Simulation summary

an intermediate of the gas-phase ligand exchange WOCl4 + BH3 → WH(O)Cl3 + BH2Cl, singlet, with both the old and the new bonds by ωB97X-D3(BJ) → B-Cl internuclear distance for the bond formed in going from reactants to products 1.89 angstrom, Mayer bond order of the B–Cl bond formed in the reaction 0.87
AlBr$_{3}$ on α-cristobalite SiO$_{2}$(101) with 4.9 single silanols per nm², coverage 0.61 per nm², intact by HSE06-D3//r2SCAN+rVV10 (remark: the same calculation in r2SCAN+rVV10 missed its lab check; counts from the monomer, though the vapour can be largely dimers) → E$_{ads}$ (negative for stable adsorption) -1.79 eV
wurtzite gallium nitride (space group P6$_{3}$mc), V$_{\mathrm{N}}$-Si$_{\mathrm{Ga}}$ pair, net spin 0 μB at charge +2 and 1 μB at charge +1 by r2SCAN (remark: the pair isn't bound at some charges; from an extrapolated curve; such barriers missed their lab check, and real ones can be far lower) → classical barrier to electron trapping by the defect in charge state +2, from configuration-coordinate curves 0.00 eV
Sc(Me-amd) adsorbed on Sc/Si-terminated ScSi(010) (axes c < a < b), Me-amd: N,N'-dimethylacetamidinate by r2SCAN+rVV10//rev-vdW-DF2 (remark: the same calculation in rev-vdW-DF2 missed its lab check; the program warned about an electronic state) → ΔE$_{f}$ [Sc(s), CH$_{4}$(g), NH$_{3}$(g), H$_{2}$(g) reference] 2.82 eV